First-principles data

RPBE run on nickel monosilicide (NiSi) (#62), P on Si's site near Si on Ni's site (remark: not checked against measurements) finished: formation energy referenced to P substituting for Ni = -0.17 eV